Calculated properties

Mo₂RuNi (Cmmm)
functional: r²SCAN
density of states within about 0.2 eV of the Fermi level: 0.723 states/eV per atom
mean Fermi velocity: 4.495 10⁵ m/s
Drude plasma energy (mean over directions): 6.324 eV
resistivity times mean free path, ρλ (mean over directions): 7.507 10⁻¹⁶ Ω m²

Ru₄Zn₂SnGe (P4/mmm)
functional: r²SCAN
density of states within about 0.2 eV of the Fermi level: 0.958 states/eV per atom

SrPtAl₂ (R3m)
functional: HSEsol
density of states within about 0.2 eV of the Fermi level: 0.440 states/eV per atom
mean Fermi velocity: 6.050 10⁵ m/s

In₂Al (I4/mcm)
functional: r²SCAN
density of states within about 0.2 eV of the Fermi level: 0.396 states/eV per atom
Drude plasma energy (mean over directions): 8.924 eV
Drude plasma energy (in the basal plane): 9.002 eV
Drude plasma energy (along c): 8.766 eV
resistivity times mean free path, ρλ (mean over directions): 8.572 10⁻¹⁶ Ω m²
resistivity times mean free path, ρλ (in the basal plane): 8.431 10⁻¹⁶ Ω m²

ZrTiVSi6 (Cm)
functional: r²SCAN
density of states within about 0.2 eV of the Fermi level: 0.479 states/eV per atom

GeSi4C (Imm2)
functional: r²SCAN
density of states within about 0.2 eV of the Fermi level: 0.018 states/eV per atom

MgHf₂Au₃ (P4/mmm)
functional: HSE06
density of states within about 0.2 eV of the Fermi level: 0.622 states/eV per atom

Ti2SiSn (I-4m2)
functional: HSE06
density of states within about 0.2 eV of the Fermi level: 0.551 states/eV per atom
mean Fermi velocity: 4.031 10⁵ m/s
shear modulus (Hill average): 71.42 GPa
Young's modulus (Hill average): 182.2 GPa
elastic constant C11: 225.9 GPa
elastic constant C12: 143.4 GPa

ScTiN (P-6m2)
functional: HSE06
density of states within about 0.2 eV of the Fermi level: 0.235 states/eV per atom
shear modulus (Hill average): 95.57 GPa
Young's modulus (Hill average): 233.3 GPa
elastic constant C11: 330.9 GPa
elastic constant C12: 84.19 GPa
elastic constant C13: 37.83 GPa

ZrMoSe₂Te₂ (P2/m)
functional: r2SCAN+rVV10
density of states within about 0.2 eV of the Fermi level: 0.540 states/eV per atom
spin polarisation near the Fermi level: 35.33 %
largest spin moment on one atom: 1.276 μB

CuGaSn (Fmmm)
functional: LDA
density of states within about 0.2 eV of the Fermi level: 0.380 states/eV per atom

Nb₅Pb (Cmmm)
functional: BEEF-vdW
density of states within about 0.2 eV of the Fermi level: 0.872 states/eV per atom

MgCdZn (Imma)
functional: WC
density of states within about 0.2 eV of the Fermi level: 0.251 states/eV per atom

GeNbSi2C3Sn (Cm)
functional: HSE06
density of states within about 0.2 eV of the Fermi level: 0.340 states/eV per atom

Mo₃Ir (Pm3̄n)
functional: mBEEF
density of states within about 0.2 eV of the Fermi level: 1.022 states/eV per atom

PtCd₃ (P4/mmm)
functional: BEEF-vdW
density of states within about 0.2 eV of the Fermi level: 0.355 states/eV per atom

ε-tantalum nitride (P6̄2m)
functional: r²SCAN
density of states within about 0.2 eV of the Fermi level: 0.086 states/eV per atom
Drude plasma energy (mean over directions): 3.248 eV
Drude plasma energy (in the basal plane): 3.260 eV
Drude plasma energy (along c): 3.224 eV
resistivity times mean free path, ρλ (mean over directions): 36.11 10⁻¹⁶ Ω m²
resistivity times mean free path, ρλ (in the basal plane): 34.75 10⁻¹⁶ Ω m²

YPt₂Cu (I4/mmm)
functional: PBEsol
density of states within about 0.2 eV of the Fermi level: 0.321 states/eV per atom
mean Fermi velocity: 6.530 10⁵ m/s
shear modulus (Hill average): 54.77 GPa
Young's modulus (Hill average): 147.5 GPa
elastic constant C11: 199.1 GPa
elastic constant C12: 139.1 GPa

Ni₂CuGa (I4/mmm)
functional: r²SCAN
density of states within about 0.2 eV of the Fermi level: 0.322 states/eV per atom
mean Fermi velocity: 7.024 10⁵ m/s

Ba4ZnCd (Cmmm), -4.5% biaxial strain in the (001) plane, other dimensions held
functional: r2SCAN+SOC
density of states within about 0.2 eV of the Fermi level: 0.996 states/eV per atom
energy relative to the unstrained cell: 21.81 meV/atom
mean in-plane stress, positive in tension: -1.884 GPa

ScHfRuPt (F4̄3m)
functional: SOGGA
density of states within about 0.2 eV of the Fermi level: 0.714 states/eV per atom
mean Fermi velocity: 4.681 10⁵ m/s

Sc₂CdGa (Fm3̄m), cell parameters taken from Sc₂ZnGa
functional: LDA
density of states within about 0.2 eV of the Fermi level: 0.804 states/eV per atom
mean Fermi velocity: 2.393 10⁵ m/s

platinum (Cmcm)
functional: r²SCAN
density of states within about 0.2 eV of the Fermi level: 1.534 states/eV per atom
mean Fermi velocity: 4.461 10⁵ m/s
energy relative to the fcc structure: 58.88 meV/atom

Ti₅W (P4/mmm)
functional: r2SCAN+SOC
density of states within about 0.2 eV of the Fermi level: 1.812 states/eV per atom

ZrPdAg (P4/nmm)
functional: vdW-DF
density of states within about 0.2 eV of the Fermi level: 0.609 states/eV per atom

Mn₂CoZn (P4mm), at a pressure of 2.5 GPa
functional: PBEsol+SOC
density of states within about 0.2 eV of the Fermi level: 0.969 states/eV per atom
largest spin moment on one atom: 3.204 μB
largest orbital moment on one atom, in size: 0.041 μB

InAlSe2Te (Cm), -1.6% biaxial strain in the (001) plane
functional: r2SCAN+D3(BJ)
density of states within about 0.2 eV of the Fermi level: 0.068 states/eV per atom
energy relative to the unstrained cell: 5.424 meV/atom
mean in-plane stress, positive in tension: -2.112 GPa

In3Ga2N4As (R3m), +1.5% uniaxial strain along [0001]
functional: LDA
density of states within about 0.2 eV of the Fermi level: 0.037 states/eV per atom

CaAlF₆ (Fm3̄m)
functional: LDA
density of states within about 0.2 eV of the Fermi level: 1.274 states/eV per atom

LaSc₂In₃ (P4/mmm)
functional: vdW-DF3-opt1
density of states within about 0.2 eV of the Fermi level: 0.641 states/eV per atom
shear modulus (Hill average): 26.29 GPa
Young's modulus (Hill average): 69.61 GPa
elastic constant C11: 73.70 GPa
elastic constant C12: 61.98 GPa
elastic constant C13: 58.42 GPa

TiTaS₃Se (P3m1)
functional: LDA
density of states within about 0.2 eV of the Fermi level: 0.434 states/eV per atom

Co₂NiAl₃ (P4/mmm), cell parameters taken from Co₂PtAl₃
functional: r²SCAN
density of states within about 0.2 eV of the Fermi level: 0.326 states/eV per atom